DFT-r2SCAN predicts that FrCsAgScCl$_{6}$ (F-43m, #216) (remark: doubtful) has an effective mass of electrons of 6.25 m0. rVV10 gives PtS$_{6}$F$_{2}$ (C2/m, #12) an effective mass of electrons of 1.11 m0. DFT-PBEsol gives Li2PdH6 (Fm-3m) an effective mass of electrons of 0.36 m0. DFT (LDA) gives barium strontium cadmium fluoride (BaSrCdF$_{6}$) (Imm2, #44) an effective mass of electrons of 0.57 m0. DFT-r2SCAN gives BaSrPBr (R3m, #160) an effective mass of electrons of 0.64 m0. DFT-PBEsol gives calcium aluminum gallium arsenide (Ca$_{3}$AlGaAs$_{4}$) (C2, #5) an effective mass of electrons of 0.38 m0. DFT-r2SCAN gives LuTaO4 (I41/a) (remark: doubtful) an effective mass of electrons of 2.03 m0. DFT (LDA) predicts that KRhSSe (R3m, #160) has an effective mass of electrons of 0.37 m0. rVV10 predicts that ZnAt$_{2}$ (P4$_{2}$/nmc, #137) has an effective mass of electrons of 0.11 m0. LAK gives titanium rhodium arsenide (TiRhAs) (F-43m, #216) an effective mass of electrons of 0.63 m0. DFT-r2SCAN gives LiFeI4 (I-4) (remark: not the ground state) an effective mass of electrons of 3.05 m0. DFT-PBEsol gives RbK3O2 (P-4m2) an effective mass of electrons of 0.37 m0. MVS predicts that RbLiZnTe2 (P3m1) has an effective mass of electrons of 0.22 m0. DFT-PBEsol predicts that Au$_{2}$SnS$_{2}$Se (Cmc2$_{1}$, #36) (remark: doubtful) has an effective mass of electrons of 0.35 m0. DFT (LDA) predicts that Ca$_{2}$TiGeO$_{6}$ (Fm-3m, #225) has an effective mass of electrons of 1.27 m0. DFT-r2SCAN predicts that calcium hafnium nitride (CaHfN$_{2}$) (I-42d, #122) has an effective mass of electrons of 0.52 m0. DFT (LDA) gives Ta$_{2}$AsPO$_{10}$ (P-4m2, #115) an effective mass of electrons of 0.76 m0. DFT-r2SCAN predicts that Zn2Sn2S3Se (Cm) (remark: doubtful: it relaxed to a cell whose proportions differ from the given one's by over 8%) has an effective mass of electrons of 0.91 m0. rev-vdW-DF2 gives HfSi$_{2}$C$_{3}$ (P3m1, #156) (remark: doubtful) an effective mass of electrons of 0.68 m0. DFT-HSE06 predicts that magnesium cadmium oxide (MgCdO$_{2}$) (R3m, #160) has an effective mass of electrons of 0.28 m0. DFT-r2SCAN predicts that CaZn$_{3}$S$_{2}$Se$_{2}$ (Amm2, #38) has an effective mass of electrons of 0.19 m0. GLLB-SC predicts that HgZn$_{3}$S$_{2}$Se$_{2}$ (Amm2, #38) has an effective mass of electrons of 0.12 m0. DFT-PBEsol predicts that scandium indium sulfide (ScInS$_{2}$) (R-3m, #166) (remark: doubtful: the gap is so narrow that the bands may be inverted) has an effective mass of electrons of 0.94 m0. r²SCAN+rVV10 gives BiSnSbTe$_{4}$ (R3m, #160) an effective mass of electrons of 0.17 m0. DFT-r2SCAN gives lithium iridium oxide (LiIrO$_{2}$) (R-3m, #166) an effective mass of electrons of 1.05 m0. DFT-r2SCAN predicts that silver aluminum ditelluride (P3m1, #156) (remark: doubtful: the gap is so narrow that the bands may be inverted) has an effective mass of electrons of 0.22 m0. MS-B86bl gives barium lead fluoride (Ba$_{2}$PbF$_{6}$) (Immm, #71) an effective mass of electrons of 1.03 m0. DFT-r2SCAN gives barium hafnium vanadium oxide (BaHfV$_{2}$O$_{8}$) (P-3m1, #164) an effective mass of electrons of 1.21 m0. DFT-PBEsol gives Cs$_{2}$LiOCl (P4/mmm, #123) an effective mass of electrons of 0.39 m0. r²SCAN+rVV10 gives NiY2GeO6 (R-3) an effective mass of electrons of 1.96 m0. MS1 predicts that scandium barium tantalum oxide (ScBa$_{2}$TaO$_{6}$) (Amm2, #38) has an effective mass of electrons of 0.95 m0. DFT-r2SCAN gives CaFeO4 (I41/a) an effective mass of electrons of 2.58 m0.